ordered W0.75Mo0.25SeTe (Pmm2) by r2SCAN+rVV10 (remark: without LO-TO splitting) -> top zone-centre optical mode 315 cm⁻¹
ordered Ti3Mo0.5W0.5Ge2 (C2/m) by GGA-PBEsol -> formation energy -0.54 eV per atom